First-principles data

compound  case  theory  remark  lower limit of log10 of the uptake rate on F-covered TiN over that on SiO2 (150 °C)  lower limit of log10 of the uptake rate on F-covered TiN over that on SiO2 (250 °C)  upper limit of log10 of the uptake rate on F-covered TiN over that on SiO2 (150 °C)  upper limit of log10 of the uptake rate on F-covered TiN over that on SiO2 (250 °C)
TiN(111), with a full layer of F in the places of the next N versus amorphous SiO2 with 4.1 OH per nm²  initial uptake of tricarbonyl(trimethylenemethane)ruthenium after the inhibitor (dimethylamino)trimethylsilane (100 Pa; a full layer wherever it stays), precursor at 10 Pa  transition-state theory on r2SCAN+rVV10 (no better than guessing on published processes)  this method missed its lab check on sticking probabilities; first steps on ideal surfaces, not a film's selectivity; one patch of a glass that a learned potential made; the limits are for a further step that takes 1 s or no time; the reference surface relaxed to a lower form; the slab has a lower form; this approach missed its lab check on selectivity; uptake on F-covered TiN may be too high; uptake on SiO2 is rough  12.2  10.4  15.8  15.3